First-principles data

With PBEsol, we obtain for the (10-10) facet of C14 Laves phase CaLi2 (P63/mmc) (15.9 Å film) an average distance from each atom to its closest neighbor of 3.189 angstrom, a z_max − z_min of the slab's atomic positions of 14.04 angstrom and a shortest nearest-neighbor distance of 3.002 angstrom.
Calculations on the (100) facet of MnP-type PtSi (8.4 Å film) with r2SCAN yield an average distance from each atom to its closest neighbor of 2.380 angstrom, a z_max − z_min of the slab's atomic positions of 7.395 angstrom and a shortest nearest-neighbor distance of 2.340 angstrom.
Calculations on the (010) facet of PdSeS (P212121) (8.6 Å film) with PBEsol yield an average distance from each atom to its closest neighbor of 2.265 angstrom, a z_max − z_min of the slab's atomic positions of 7.500 angstrom and a shortest nearest-neighbor distance of 2.210 angstrom.
Calculations on the (001) surface of NiWO4 (P2/c) (7.4 Å film) with PBEsol yield an average distance from each atom to its closest neighbor of 1.843 angstrom, a z_max − z_min of the slab's atomic positions of 6.553 angstrom and a shortest nearest-neighbor distance of 1.764 angstrom.
With PBEsol, we obtain for the (11-20) facet of CdHgTe2 (R3m) (6.9 Å film) an average distance from each atom to its closest neighbor of 2.773 angstrom, a z_max − z_min of the slab's atomic positions of 5.009 angstrom and a shortest nearest-neighbor distance of 2.758 angstrom.
With PBEsol, we obtain for the (11-20) facet of InGaPSb (R3m) (6.4 Å film) an average distance from each atom to its closest neighbor of 2.463 angstrom, a z_max − z_min of the slab's atomic positions of 4.885 angstrom and a shortest nearest-neighbor distance of 2.308 angstrom.
With PBE, we obtain for the (110) surface of ZrTiN2 (P4/mmm) (8.9 Å film) an average distance from each atom to its closest neighbor of 2.129 angstrom, a z_max − z_min of the slab's atomic positions of 6.833 angstrom and a shortest nearest-neighbor distance of 2.009 angstrom.
Calculations on a freestanding sheet of C (R-3m) (5 layers) with rev-vdW-DF2 yield an average distance from each atom to its closest neighbor of 1.423 angstrom, a thickness d from the bottommost to the topmost atom of 13.66 angstrom and an average spacing between adjacent layers of 3.414 angstrom.
With PBE, we obtain for the (100) facet of AgAl3 (C2/m) (9.6 Å film) an average distance from each atom to its closest neighbor of 2.788 angstrom, a z_max − z_min of the slab's atomic positions of 7.227 angstrom and a shortest nearest-neighbor distance of 2.779 angstrom.
With PBEsol, we obtain for the (110) facet of AgCuAl2 (Pmmm) (6.1 Å film) an average distance from each atom to its closest neighbor of 2.598 angstrom, a z_max − z_min of the slab's atomic positions of 4.253 angstrom and a shortest nearest-neighbor distance of 2.514 angstrom.
With PBE, we obtain for the (110) facet of RuCuAl2 (Cmme) (8.7 Å film) an average distance from each atom to its closest neighbor of 2.525 angstrom, a z_max − z_min of the slab's atomic positions of 6.684 angstrom and a shortest nearest-neighbor distance of 2.489 angstrom.
With PBEsol, we obtain for a freestanding sheet of Hf2Pt2Se7S an average distance from each atom to its closest neighbor of 2.532 angstrom, a thickness d from the bottommost to the topmost atom of 3.457 angstrom, a cell parameter a of 3.690 angstrom, a cell parameter along the b axis of 12.21 angstrom, a mean interatomic distance between selenium and its 3 nearest neighbouring atoms of 2.587 angstrom and a mean interatomic distance between sulfur and its 3 nearest neighbouring atoms of 2.449 angstrom.
With PBEsol, we obtain for the (11-20) facet of InGaSb2 (P3m1) (4.5 Å film) an average distance from each atom to its closest neighbor of 2.649 angstrom, a z_max − z_min of the slab's atomic positions of 3.027 angstrom and a shortest nearest-neighbor distance of 2.604 angstrom.
Calculations on the (11-20) facet of SrCu2Ga (R-3m) (4.2 Å film) with PBEsol yield an average distance from each atom to its closest neighbor of 2.580 angstrom, a z_max − z_min of the slab's atomic positions of 2.157 angstrom and a shortest nearest-neighbor distance of 2.426 angstrom.
Calculations on the (001) surface of Cu2Sb-type MnAlGe (P4/nmm) (5.8 Å film) with PBEsol yield an average distance from each atom to its closest neighbor of 2.603 angstrom, a z_max − z_min of the slab's atomic positions of 3.666 angstrom and a shortest nearest-neighbor distance of 2.573 angstrom.
With PBE, we obtain for the (100) facet of LaRh2As2 (P4/nmm) (8.7 Å film) an average distance from each atom to its closest neighbor of 2.577 angstrom, a z_max − z_min of the slab's atomic positions of 7.082 angstrom and a shortest nearest-neighbor distance of 2.418 angstrom.